Formula  Case  Theory  Remark  Result
amorphous SiO2 with 4.1 OH per nm²  reaction O-H* + O-VCl3* → (O)2VCl2* + HCl (later ligand exchange; following O-H* + VCl4 → O-VCl3* + HCl; the grafted V is bonded to one O and one OH of the surface), 1.45 nm² cell  HSE06-D3(BJ)//r2SCAN+rVV10  r2SCAN+rVV10 missed its lab check on barriers; one patch of a glass that a learned potential made  reaction barrier 0.87 eV; backward barrier from the adsorbed products 0.55 eV
bare Ge(100) with asymmetric dimers in a p(2×2) arrangement  reaction Ta(NMe2)5 → Ta(NMe2)4* + NMe2* (dissociative adsorption), slab model with a 1.28 nm² lateral cell  HSE06-D3(BJ)//r2SCAN+rVV10  r2SCAN+rVV10 missed its lab check on barriers  activation energy with respect to the adsorbed reactant 0.48 eV; transition-state energy relative to the separated reactants -1.04 eV; reverse reaction barrier 1.15 eV; energetic span δE, max(E_j − E_i) with state j after state i 0.48 eV